At the LDA level, SrPtNi₄ (space group P6̄m2) (remark: doubtful: it includes the strain energy of another functional's geometry) shows an energy of formation of -0.1 eV/atom.
At the SevenNet-0 (machine-learned potential) level, Ga5Al3N4Sb4 (space group R3m) shows an energy of formation of -0.2 eV/atom.
At the WC level, AgSnBi₂Te₄ (space group P2/m) (remark: doubtful: it includes the strain energy of another functional's geometry) shows an energy of formation of -0.1 eV/atom.
According to mBEEF, ordered In₀.₅Ga₀.₅P (space group Cmmm) (remark: doubtful: it includes the strain energy of another functional's geometry) has an energy of formation of 0.4 eV/atom.
At the GAM level, SrZn₃Ga (space group I4mm) shows an energy of formation of 0.0 eV/atom.
According to HSE06, BaBi₂In₂O₇ (space group R32) has an energy of formation of -1.6 eV/atom.
According to HSE06, Na3SF (space group Pm-3m) has an energy of formation of -1.8 eV/atom.
At the PBEsol level, TiWAlC (space group P-6m2) shows an energy of formation of -0.5 eV/atom.